With r2SCAN, we obtain for In₂Mg₂S₅ (P3̄m1, #164) a magnetization M of 0.00 μB/atom.

With r2SCAN+rVV10, we obtain for NaP₂Sn₂ (R3̄m, #166) an ω_p,a of 2.99 eV, a Drude plasma frequency for E ∥ b of 2.99 eV, a Drude plasma frequency for E ∥ c of 1.71 eV and a max. eigenvalue of the ω_p tensor of 2.99 eV.

Calculations on Mg2AsN3 (Cmc21) with TASK yield a calculated smallest vertical gap minus fundamental gap at the TASK level of 0.20 eV.

Calculations on Zr4Zn2O (C2/m) with r2SCAN yield a r2SCAN pairing gap variation over the Fermi surface, with spin-orbit correction if any of 47 %, an intrinsic London penetration depth from r²SCAN, with any correction for spin-orbit coupling of 73 nm, a r2SCAN superconducting coherence length in the clean limit, including any spin-orbit correction of 37 nm, a λ_ep⟨(ħω)²⟩ in r²SCAN, including any correction for spin–orbit coupling of 275 meV², an Allen-Dynes logarithmic average frequency ω_ln (r2SCAN, any SOC correction included) of 14.5 meV and a J_d (clean limit) of 51 MA/cm².

With r2SCAN, with independent particles, we obtain for Sc2HfSe4 (Cmmm) (gap: HSE06, wavelength: 248, period: 100, width: 30, height: 225) a thin-film refractive index (n) at λ = 248 nm of 2.72 and an extinction coefficient k of the film at 248 nm of 1.39.

Calculations on NiMnO2F2 (P2/c) with r2SCAN+U (remark: without scattering by spins) yield a r2SCAN+U phonon thermal conductivity in the a direction at 300 K from Boltzmann transport theory of 13.34 W m⁻¹ K⁻¹, a lattice thermal conductivity along the b axis at 300 K (BTE, r2SCAN+U) of 13.96 W m⁻¹ K⁻¹, a lattice thermal conductivity along the c axis at 300 K (BTE, r2SCAN+U) of 19.22 W m⁻¹ K⁻¹, a r2SCAN+U Boltzmann-transport lattice thermal conductivity κ_l along the highest-κ direction at 300 K of 19.24 W m⁻¹ K⁻¹ and an average lattice thermal conductivity of the isotopically pure crystal at 300 K (BTE, r2SCAN+U) of 15.71 W m⁻¹ K⁻¹.

With r2SCAN, we obtain for Ga₂La₂Pb₃ (C2/m, #12) a volume per atom of 28.9 Å3/atom.

With r2SCAN, we obtain for Ba₂GaGeN (P2₁/m, #11) a ρ_calc of 5.07 g/cc, an E_hull (compound itself excluded from the hull) of 101 meV/atom, a crystal binding energy relative to isolated atoms of 3.77 eV per atom and a DOS at the Fermi level of 0.28 per eV per atom.

With r2SCAN, we obtain for CdBeS2 (I-42d) a bulk modulus B of 77 GPa.

With r2SCAN+rVV10, we obtain for Cu₂HgSe₃SnTe (Cm, #8) a bulk modulus B of 60 GPa.

With HSE06, we obtain for K₂TiF₆ (potassium fluorotitanate) (P3̄m1, #164) a heat of formation of -3.40 eV per atom.

With r2SCAN, we obtain for the (101̄2) C₃SiV₄ surface (P6₃/mmc, #194) a surface energy of 1.95 J m⁻².

Calculations on the (100) NiRe surface (P4/mmm, #123) with r2SCAN yield a surface energy of 2.77 J m⁻².

Calculations on Ag₂CdSe₃SiTe (Cm, #8) with r2SCANh yield a calculated lowest direct bandgap of 1.30 eV, a calculated SOC-corrected band gap of 1.21 eV, a ρ_calc of 5.54 g/cc and an E_hull (compound itself excluded from the hull) of 45 meV/atom.

Calculations on BaO₇Te₃ (P2₁/c, #14) with r2SCAN yield a largest eigenvalue of κ_lat (r2SCAN, phonon BTE, T = 300 K) of 1.26 W m⁻¹ K⁻¹.

With PBEsol, we obtain for Nb4AlC2 (P63/mmc) a ρ_calc of 7.11 g/cc, an E_hull (compound itself excluded from the hull) of -16 meV/atom and a DOS at the Fermi level of 0.30 per eV per atom.